First-principles data

Task: estimate the r²SCAN+rVV10 result for the reaction Si-CH3 + CH3OH → Si-OCH3 + CH4 of one molecule with one Si-CH3 bond in amorphous SiC:H with a hydrogen content of 42 at.% (simulation cell Si40C44H60) (at one 1.88 Å bond picked as typical, with the attacked Si bonded to 4 C, and the leaving C to 3 H and 1 Si at angles of 106°, 108° and 120° to the bond) (remark: not checked against measurements; the glass is a bond-switching model).
Answer: encounter complex energy relative to the infinitely separated molecule and glass 0.34 eV

Q: What does rev-vdW-DF2//r²SCAN+rVV10 give for the removal of one surface atom as CO2(g) on diamond(111), with one H on each top C atom, after adsorbing 2.3 O per nm² (0.88 nm² cell) (remark: not checked against measurements; an upper bound)?
A: The removal energy at the easiest site found, with any ligands taken from the surface is 3.50 eV.

Task: estimate the binary-encounter-Bethe (BEB) theory on G0W0 levels//ωB97X-D3(BJ) result for gaseous LaCl3(OMe2) (name: trichloro(dimethyl ether)lanthanum) (remark: not checked against measurements).
Answer: electron-impact TICS at 12 eV 0.801 Å², electron-impact TICS at 15 eV 4.19 Å², electron-impact TICS at 20 eV 9.45 Å², electron-impact TICS at 30 eV 16.7 Å², electron-impact TICS at 50 eV 22.5 Å² and electron-impact TICS at 70 eV 23.5 Å²

Task: estimate the r²SCAN on PBEsol geometries result for random substitution of aluminum by chlorine in TiAl₃ in I4/mmm, tetragonal (D022 structure, 6.2 per 100 lattice sites, or 8% of the Al sites).
Answer: approximate relative contribution of titanium to the PDOS at E_F 86 %, approximate relative contribution of aluminum to the PDOS at E_F 11 % and approximate relative contribution of chlorine to the PDOS at E_F 4 %

Q: What does HSE06 ΔSCF on r²SCAN+rVV10 geometries give for a Ti atom (in C3H8O2Ti; bonded to 2 O, and to 2 O of the surface) of the adsorbed product of the step (O)2Ti(OiPr)2* + H2O → (O)2Ti(OH)(OiPr)* + iPrOH (earlier: Ti(OiPr)4 binds at O-H and loses OiPr as iPrOH, then the grafted group loses OiPr as iPrOH to another O-H) on hydroxylated anatase TiO2(001) at a terminal OH coverage of 4.7 nm⁻² (coverage 0.78 per nm²) (remark: its lab check passed, but had no case like this; the real surface's full reconstruction is left out; the product may have lower forms; less sure for a transition metal in a compound)?
A: The XPS chemical shift of Ti 2p3/2 from the substrate component is -0.89 eV.

Task: estimate the HSE06 result for Fe on Al's site in wurtzite AlN in P63mc (charge +1, spin 2, about C3v symmetry, nucleus: Al with 4 N at 1.89 to 1.90 Å, 4.36 Å from the atom with the most spin, mean of 3 alike) (remark: the isotropic part lacks core polarization).
Answer: aluminum-27 A-tensor principal value closest to zero -0.11 MHz, aluminum-27 A-tensor principal value ranked second by magnitude -0.12 MHz and aluminum-27 A-tensor principal value with the largest magnitude 0.65 MHz

Task: estimate the RPBE//rev-vdW-DF2 result for Ta(CH3)3(NH3)Cl2* → Ta(CH3)3Cl2* + NH3* on the N-terminated ε-TaN(10-11) surface.
Answer: transition-state energy relative to the adsorbed reactant 0.33 eV

Q: What does ωB97X-D3(BJ) give for the protonolysis reaction SiBr4(g) + CH3SH(g) → SiBr3SCH3(g) + HBr(g)?
A: The S(products) − S(reactants) at 298 K and 1 bar is -2.6 J/(mol K) and the ZPE correction to ΔH_rxn is -3.8 kJ/mol.

Task: estimate the r2SCAN result for mode I cleavage on (10-10) in BN in P6_3mc, #186 (wurtzite structure, cut between atomic planes 1.47 Å apart, with B and N outermost on both sides) (remark: not checked against measurements).
Answer: relaxed cleavage energy (sum over both faces, 1×1 cell) 4.21 J/m2, sum of the unrelaxed surface energies of the two cleavage faces (γ_1 + γ_2) 8.40 J/m2, peak tensile stress in unrelaxed cleavage 82.5 GPa, critical opening δ_c at peak cohesive stress 0.41 Å and ideal work of separation per severed bond (no relaxation) 2.81 eV

Task: estimate the LAK on r²SCAN geometries result for β-Ga2O3 (C2/m) with V on 8.33% of the Ga sites (3.2×10²¹ cm⁻³) (periodic array of neutral dopants, site beside 6 O, at the undoped r2SCAN lattice, no spin-orbit coupling) (remark: not checked against measurements).
Answer: mean position of the minority-spin V d resonance in the conduction band with respect to the valence band top 6.01 eV, bottom of the minority-spin V d level in the conduction band above the valence band edge 4.80 eV, upper edge of the minority-spin vanadium d level in the conduction band above the valence-band maximum 8.08 eV, occupied fraction of the V d-derived minority-spin level inside the conduction band 0.0 % and localisation on V of the minority-spin V d level resonant in the conduction band 66 %

Q: What does DD-PBE0 on r²SCAN geometries give for nickel interstitial in amorphous Al3O3N (charge +3, Fermi level at mid-gap, mean over cells' lowest sites) (remark: not checked against measurements; a learned potential made the glass; the glass settled further in some cells)?
A: The solution energy (atomic Ni reference) is -0.50 eV.

Q: What does HSE06 on r²SCAN geometries give for an O atom (of a hydroxyl; neighbours Ga at 1.90 Å (which has 5 O), Zn at 1.95 Å (4 O), In at 2.65 Å (6 O); H at 1.002 Å; 1.0 Å from the defect) at interstitial H (charge -1; as a hydroxyl; nearest metals Ga at 2.4 Å, Ga at 2.5 Å, Zn at 2.5 Å, In at 2.7 Å and In at 2.7 Å) in amorphous In-Ga-Zn oxide (In:Ga:Zn = 3:2:1) (remark: such values missed their lab check; a learned potential made the glass; it may ionize in a larger cell; metals trap two of the electrons, and in HSE06 such forms are almost never as stable as charge +1)?
A: The ¹⁷O quadrupole coupling C_Q (eQV_zz/h) is 4.29 MHz and the electric-field-gradient (EFG) asymmetry η is 0.49.

Q: What does r2SCAN give for Ge on Si's site next to interstitial H in α-quartz SiO2 in P3221 (net spin 0 μB at charge +1 and 1 μB at charge 0) (remark: it has rearranged away from the named sites; one charge is never the lowest (negative U); one vibration describes it poorly; the carrier changes its orbital on the way; such barriers missed their lab check, and real ones can be far lower)?
A: The E_b,p (classical, CC diagram, q = 0 before capture) is 0.31 eV.

Q: What does r2SCAN give for tetragonal (P42/nmc) HfO2:Gd,F with Gd at a cation-site fraction of 12.5% and F at an anion-site fraction of 6.25% (stress-free, one quasi-random Hf28Gd4O60F4 cell) (remark: not checked against measurements; the tetragonal cell is distorted, and is tetragonal only on average)?
A: The minimum pseudocubic lattice parameter is 5.123 Å, the intermediate edge length of the pseudocubic cell is 5.141 Å and the longest pseudocubic lattice parameter is 5.229 Å.

Task: estimate the rev-vdW-DF2//r²SCAN+rVV10 result for W(110) slab, initially bare, with N surface coverage of 4.7 atoms per square nanometre (0.85 nm² cell) (remark: r2SCAN+rVV10 missed its lab check on level shifts).
Answer: work function (WF) 5.35 eV and change in surface work function compared with the surface before modification 0.35 eV

Q: What does TASK on r²SCAN geometries give for Zn2SnO4 (P4122) with W on 3.12% of the Zn sites (7.7×10²⁰ cm⁻³) (periodic array of neutral dopants, site beside 6 O, at the undoped r2SCAN lattice, site symmetry 2, no spin-orbit coupling) (remark: not checked against measurements)?
A: The calculated W d in-gap level position (majority spin, mean) relative to the valence band maximum is 2.57 eV, the calculated low-energy edge of the majority-spin tungsten d level in the forbidden gap, referenced to the valence band top is 2.35 eV, the calculated upper edge of the majority-spin tungsten d level in the band gap above the valence-band maximum is 2.71 eV, the occupation of the majority-spin W d level in the band gap is 100 % and the W weight of the majority-spin W d level in the band gap is 78 %.